{"compound": "ordered Cd0.8Zn0.2Se0.4Te0.6", "space_group": "Imm2, orthorhombic", "system": "(010)-oriented surface, 4.4 Å slab", "method": "HSE06", "electron affinity [eV]": 3.38}
{"compound": "ordered Si0.5Ge0.5", "space_group": "Pmma, orthorhombic", "system": "(001)-oriented surface, H-passivated thin film, t = 16.6 Å", "method": "HSEsol+SOC", "electron affinity [eV]": 3.53}
{"compound": "ordered In0.25Ga0.75Se", "space_group": "Cm, monoclinic", "system": "atomically thin sheet, layer number N = 1", "method": "r2SCAN+D3(BJ)", "remark": "doubtful", "electron affinity [eV]": 3.88}
{"compound": "SrMg2O3", "space_group": "Immm, orthorhombic", "system": "(100)-oriented surface, 10.0 Å slab", "method": "optB88-vdW", "electron affinity [eV]": 1.78}
{"compound": "ScAgSe2", "space_group": "P212121, orthorhombic", "system": "(100)-oriented surface, 7.9 Å slab", "method": "HSE06", "electron affinity [eV]": 3.63}
{"compound": "NiS2", "system": "sheet", "method": "r2SCAN+rVV10", "electron affinity [eV]": 4.35}
{"compound": "Cs2SnCl4Br2", "space_group": "I4/mmm, tetragonal", "system": "(100)-oriented surface, 3.8 Å slab", "method": "HSE06", "electron affinity [eV]": 3.60}
{"compound": "RbAuTe", "space_group": "P63/mmc, hexagonal", "system": "(11-20)-oriented surface, 7.0 Å slab", "method": "MGGAC", "electron affinity [eV]": 2.39}
{"compound": "SbAlTe3", "space_group": "P-1", "system": "(001) surface, 21.5 Å film", "method": "HSE06", "electron affinity [eV]": 4.34}
{"compound": "Li2PbGeSe4", "space_group": "I-42m, tetragonal", "system": "(100)-oriented surface, 10.3 Å slab", "method": "r2SCAN", "electron affinity [eV]": 4.22}
{"compound": "Zr2TaSiC4", "space_group": "P3m1", "system": "(11-20) surface, 6.8 Å film", "method": "HSE06", "electron affinity [eV]": 3.06}
{"compound": "YScO4", "space_group": "Cm", "system": "(010) surface, 7.1 Å film", "method": "HISS", "electron affinity [eV]": 1.09}